Simulation summary

| Formula | Space group | Case | Theory | Remark | Result |
|---|---|---|---|---|---|
| Mg2ScZn | I4/mmm | La substituting for Sc, 1 in 10 | HSE06 | - | mean density of states in a window of roughly ±0.4 eV centred on E$_F$ 0.416 states/eV per atom |
| monoclinic SO$_3$ | #14 | antimony on the sulfur site, 12.5% Sb | DD-RSH-CAM | doubtful | theoretical largest spacing between adjacent energy levels near the Fermi level 6.606 eV |
| cubic TiAuCu$_2$ | #225 | - | PET-OMat-S (machine-learned potential) | - | bulk modulus K 149 GPa |
| MnFe2Co9 | P4/mmm | - | PBEsol | - | formation energy 0.0 eV/atom |
| tetragonal Sc$_2$Ag$_3$ | #139 | - | MACE-MPA-0 (machine-learned potential) | - | bulk modulus K 83 GPa |
| trigonal CsYCdBr$_6$(11$\bar{2}$0) surface | #149 | 10.7 Å film | r2SCAN | - | conduction band minimum below the vacuum level 3.3 eV |
| tetragonal Rh$_4$Ni | #139 | - | r2SCAN+rVV10 | - | V/N 13 Å3/atom |
| orthorhombic Ti$_2$MoGe$_2$Si$_4$(001) surface | #21 | 6.5 Å film | PET-OMat-S (machine-learned potential) | - | surface energy per unit area 1.8 J/m² |
| tetragonal La$_2$Ru$_2$GeSi | #99 | - | HSE12 | - | mean density of states in a window of roughly ±0.4 eV centred on E$_F$ 0.528 states/eV per atom |
| rhombohedral Au$_2$AgZn(11$\bar{2}$0) surface | #166 | 7.2 Å film | HSE06 | doubtful: it includes the strain energy of another functional's geometry | surface energy per unit area 0.9 J/m² |
| tetragonal La$_2$MnPt$_3$As$_4$ | #115 | - | r2SCAN | not the ground state | mean density of states in a window of roughly ±0.4 eV centred on E$_F$ 0.341 states/eV per atom; spin polarization ratio near the Fermi energy -11.82 %; highest spin magnetic moment among all atomic sites 4.056 μB |
| tetragonal CaCo$_2$SiP | #107 | neutral cobalt-on-silicon antisite, 25-atom cell | r2SCAN | - | average outward displacement of the defect's nearest neighbors -0.034 Å; largest host-atom relaxation distance 0.096 Å |
| orthorhombic HfTi$_2$SiO$_8$ | #44 | neutral titanium monovacancy (site 2 of 2), 48-atom cell | SCAN+rVV10 | - | net spin magnetization integrated over the cell 4 μB |
| trigonal Mg$_6$Ir$_2$Ag(11$\bar{2}$0) surface | #164 | 9.1 Å film | HISS | - | theoretical VBM–CBM gap 0.0 eV |
| tetragonal GdPt$_2$Ge$_2$(100) surface | #129 | 6.4 Å film | HSE06 | - | mean density of states in a window of roughly ±0.2 eV centred on E$_F$ 0.414 states/eV per atom; highest spin magnetic moment among all atomic sites 7.184 μB |
| Sc$_2$ZrGa$_2$ | - | film with its surfaces parallel to the (101) planes, about 12 Å thick (on the ordered crystal's own axes) | PBEsol | - | a-axis lattice constant 7.585 Å; b lattice parameter 8.302 Å; avg. NN distance r$_{NN}$ 2.746 Å; vertical height h between the lowest and highest atoms 11.48 Å |